Calculated properties

We ran rev-vdW-DF2 on triethylaluminium on clean Cu(100) (coverage 0.99 per nm², intact) and found that its min. d(Al–Cu), adsorbate Al to surface Cu is 2.50 angstrom.
We ran rev-vdW-DF2 on Al(acac) adsorbed on Al/Cu-terminated θ-CuAl2(101) (acac: acetylacetonate) and found that its minimum bond length from adsorbed-species aluminum to surface copper is 2.42 angstrom, its nearest-neighbor distance from adsorbate Al to surface Al is 2.70 angstrom, its minimum bond length from adsorbed-species carbon to surface copper is 2.12 angstrom, its minimum bond length from adsorbed-species carbon to surface aluminum is 2.51 angstrom, its minimum bond length from adsorbed-species oxygen to surface aluminum is 1.84 angstrom and its longest C–C bond in the adsorbed species is 1.52 angstrom.